MgLa2Pt3Zn4 (C222), Hg substitutional on Zn (Hg_{Zn}) (site 1 of 3), 1 in 12 / DFT-PBEsol / density of states within about 0.4 eV of the Fermi level 0.509 states/eV per atom